{"formula": "Ir3Pb2Se2", "sg": "R-3m", "xc": "MACE-MPA-0 (machine-learned potential)", "remark": "doubtful: it relaxed to a cell whose proportions differ from the given one's by over 8%", "elastic stiffness c44 [GPa]": 21.63, "ν_VRH": 0.332, "isotropic aggregate V_P [km s⁻¹]": 2.906, "speed of sound (shear waves, polycrystal) [km s⁻¹]": 1.456, "Θ_D (elastic) [K]": 176.3}
{"formula": "CsRbClI", "sg": "R3m", "xc": "PET-OMAD-S (machine-learned potential)", "elastic stiffness c44 [GPa]": 9.37, "ν_VRH": 0.301, "isotropic aggregate V_P [km s⁻¹]": 2.333, "speed of sound (shear waves, polycrystal) [km s⁻¹]": 1.246, "Θ_D (elastic) [K]": 117.1}
{"formula": "L10 NiFe", "xc": "PET-OMat-S (machine-learned potential)", "elastic stiffness c44 [GPa]": 121.6}
{"formula": "Fe5Pt3Ni2", "sg": "P4/mmm", "xc": "PET-OMat-S (machine-learned potential)", "elastic stiffness c44 [GPa]": 121.3, "ν_VRH": 0.276, "isotropic aggregate V_P [km s⁻¹]": 4.942, "speed of sound (shear waves, polycrystal) [km s⁻¹]": 2.750, "Θ_D (elastic) [K]": 390.4}
{"formula": "TiSF2", "sg": "P4/mmm", "case": "on the lattice of HfSF2", "xc": "PET-OMAD-S (machine-learned potential)", "elastic stiffness c44 [GPa]": 33.18, "ν_VRH": 0.162, "isotropic aggregate V_P [km s⁻¹]": 6.377, "speed of sound (shear waves, polycrystal) [km s⁻¹]": 4.049, "Θ_D (elastic) [K]": 485.2}
{"formula": "Al5P3As2", "sg": "R3m", "xc": "GFN1-xTB (tight binding)", "elastic stiffness c44 [GPa]": 28.62, "ν_VRH": 0.289, "Vickers hardness H_V from an empirical formula [GPa]": 5.072, "isotropic aggregate V_P [km s⁻¹]": 6.232, "speed of sound (shear waves, polycrystal) [km s⁻¹]": 3.393, "Θ_D (elastic) [K]": 405.3}
{"formula": "Ta2CS", "sg": "R-3m", "xc": "PET-OMAD-S (machine-learned potential)", "elastic stiffness c44 [GPa]": 66.14, "ν_VRH": 0.349, "isotropic aggregate V_P [km s⁻¹]": 4.840, "speed of sound (shear waves, polycrystal) [km s⁻¹]": 2.329, "Θ_D (elastic) [K]": 327.8}
{"formula": "In2NP", "sg": "P3m1", "xc": "PET-MAD-S 1.6 (machine-learned potential)", "elastic stiffness c44 [GPa]": 27.29}